Calculated properties

Compound, Symmetry, Theory, Density [g/cm³], Energy above the convex hull of competing phases [meV atom⁻¹]
NdBiO3, R3c, hybrid DFT (HSE06), 7.55, 93